Computed values

With r²SCAN, we obtain for intermetallic MoCuZn (#99) (lattice fixed to that of MoIrZn) an electronic density of states near the Fermi level (within about 0.2 eV) of 0.426 states/eV per atom, an isotropically averaged Drude plasma energy of 5.312 eV, an ωp (basal plane) of 5.787 eV, an intraband plasma frequency ωp (E ∥ c) of 4.207 eV, a bulk resistivity × MFP, directional mean of 11.38 10⁻¹⁶ Ω m² and a basal-plane ρλ of 9.992 10⁻¹⁶ Ω m².